Simulation summary

With HSE06+D3(BJ)//r2SCAN+rVV10, we obtain for a 6-atom antimony nucleus on the surface of monolayer WSe2 (unreacted with the surface) (remark: the same calculation in r2SCAN+rVV10 missed its lab check; the flat form isn't level) an energy of the heaped or upright form less the flat-lying form of -1.85 eV.